LAK on r²SCAN geometries run on amorphous InGaZnO4, O atom (bonded to 1 In and 2 Ga; 3.70 Å from the defect) at an O vacancy holding one H (charge +1; as H on metal; the missing O was bonded to 1 In, 2 Ga and 1 Zn; nearest metals Ga at 1.9 Å, Zn at 2.1 Å, In at 2.3 Å, Ga at 2.5 Å and Ga at 2.9 Å) (remark: such values missed their lab check; a learned potential made the glass) finished: C_Q (e²qQ/h) of ¹⁷O = 5.51 MHz
LAK on r²SCAN geometries run on amorphous indium gallium oxide with an atomic In:Ga ratio of 2:1, In atom (neighbours O at 2.06, 2.09, 2.13, 2.15 and 2.18 Å; nearest metal Ga at 2.88 Å; 4.7 Å from the defect) at an O vacancy holding one H (charge 0; as H on metal; the missing O was bonded to 2 In and 1 Ga; nearest metals In at 1.9 Å, In at 2.0 Å, Ga at 2.7 Å, In at 3.4 Å and In at 3.6 Å) (remark: not checked against measurements; a learned potential made the glass; it may ionize in a larger cell; the isotropic part lacks core polarization; this form is never the stable one in HSE06) finished: ¹¹⁵In Fermi contact hyperfine coupling = 112 MHz, smallest-magnitude principal value of the ¹¹⁵In hyperfine tensor = 111 MHz, middle eigenvalue of the In-115 hyperfine matrix (ordered by magnitude) = 112 MHz, A_max(¹¹⁵In) (hyperfine principal value of largest magnitude) = 114 MHz
LDA run on polar o-ZrO2 co-doped on the cation sublattice with Y (6.25%) and Ta (6.25%), (001)-oriented film at 0% biaxial strain, single Zr28Y2Ta2O64 special quasirandom structure (remark: not checked against measurements) finished: mean static dielectric constant at fixed strain = 24.9, film k value (static, out-of-plane, fixed strain) = 25.8, average high-frequency dielectric constant ε_∞ = 5.49, static k value along the long a-axis at fixed strain = 21.5, κ along b (static, fixed strain) = 27.2, ε_33^S (static, polar axis c) = 25.8
RPBE//rev-vdW-DF2 run on the reaction SiI2N(C(CH3)(NCH3))(CH3)* → SiIN(C(CH3)(NCH3))(CH3)* + I* on Ni-terminated δ-Ni2Si(100) (axes b < a < c) (remark: not checked against measurements; an adsorbate has partly split) finished: reaction energy for separately adsorbed reactants and products = -0.98 eV
r²SCAN run on amorphous In-Ga-Zn oxide (In:Ga:Zn = 5:1:3), O atom (bonded to 1 In, 1 Ga and 2 Zn; 3.75 Å from the defect) at interstitial H (charge -1; as a hydroxyl; nearest metals Ga at 2.4 Å, Ga at 2.6 Å, Zn at 2.6 Å, In at 2.7 Å and In at 2.8 Å) (remark: not checked against measurements; a learned potential made the glass; it may ionize in a larger cell; metals trap two of the electrons, and in HSE06 such forms are almost never as stable as charge +1; includes a lasting rearrangement of the glass; without the cell's charged background, about 0.2 eV higher per unit of positive charge; with the core hole its sign may differ) finished: O 1s binding energy shift without final-state effects, relative to the O average in the defect-free film = -0.26 eV, initial-state ΔBE(O 1s) vs. the same atom without the defect = -0.04 eV
PBE0-D3(BJ)//ωB97X-D3(BJ) run on the gas-phase dissociative ionization e⁻ + SiH2(iPr) → SiH2⁺ + iPr + 2 e⁻ (remark: not checked against measurements) finished: E_th (thermochemical, 0 K) = 11.48 eV
CCSD(T)//PBE0-D3(BJ) run on gas-phase reaction Cr(CO)5(CNMe) → Cr(CO)5 + CNMe, CNMe: methyl isocyanide (remark: the program warned about an electronic state) finished: bond dissociation enthalpy at 298 K = 197.2 kJ mol⁻¹
one-shot HSE06 on r²SCAN+rVV10 orbitals and geometries run on unsupported 3-cation-layer (111) slab cleaved from ferroelectric o-ZrO2 (Pca21), bulk P along [001], H2O surface density of 4 per 46 Å² on each of the two faces (remark: the same calculation in r2SCAN+rVV10 missed its lab check; includes the effect of the field from its faces' net charge) finished: reaction energy per H2O taken up by the bare film (negative if exothermic) = -0.969 eV
PBEsol + harmonic transition-state theory on rescaled r²SCAN geometries and vibrations run on hexagonal MoP (space group P-6m2, no. 187), migration of the hydrogen interstitial, parallel to [001] (direction of maximum diffusivity), quantum tunneling not included (remark: not checked against measurements) finished: log10 diffusivity (m²/s, T = 100 °C) = -22.5, log10 diffusivity (m²/s, T = 400 °C) = -15.0, log10 diffusivity (m²/s, T = 800 °C) = -11.5, diffusion E_a (local Arrhenius slope, 400 °C) = 1.25 eV, common logarithm of the diffusion frequency factor D₀ in m²/s at 400 °C = -5.7
rev-vdW-DF2 run on elementary step CH2C(O)O* + O* → CHC(O)O* + OH* on Mo(110) finished: breaking C-H bond distance at the TS = 1.65 Å, H-O bond length in the transition state (forming bond) = 1.18 Å, modulus of the imaginary harmonic frequency of the transition structure on a rigid slab = 1277 1/cm, q_Bader(ads) at the TS = -2.22 e, ZPE(TS) − ZPE(reactant state) = -0.15 eV
HSE run on 4H-SiC (space group P6_3mc, no. 186), titanium-vacancy pair (Ti_Si–V_Si), 4H polytype, charge -2, spin 1, on the hexagonal site of Si and the quasi-cubic site of Si, about Cs symmetry, nucleus: Si with 4 C at 1.83 to 1.91 Å, 1.83 Å from the atom with the most spin, mean of 2 alike, the 3rd highest in isotropic coupling's size of 3 such (remark: the isotropic part lacks core polarization) finished: ²⁹Si A-tensor principal component of least magnitude = 10.3 MHz, median-magnitude eigenvalue of A(²⁹Si) = 11.3 MHz, largest-magnitude principal value of the ²⁹Si hyperfine tensor = 12.1 MHz
harmonic transition-state theory on optB88-vdW//rev-vdW-DF2 run on the reaction CCH2OH* + O* → CCHOH* + OH* on Ru(0001) (remark: the same calculation in rev-vdW-DF2 missed its lab check on barriers) finished: log10 of the forward reaction rate per site in s⁻¹ at unit coverages and 200 °C = -0.4, log10 of the forward reaction rate per site in s⁻¹ at unit coverages and 300 °C = 2.0, log10 of the forward reaction rate per site in s⁻¹ at unit coverages and 400 °C = 3.7, base-10 logarithm of the per-site reverse rate constant in s⁻¹ at 300 °C and unit coverages = 3.9